We ran DFT-PBE on SrCa3S4 [Pm-3m] and found that its energy of mixing ΔE_mix (reference states: SrS and CaS, both in space group Fm-3m) is 23.71 meV per atom.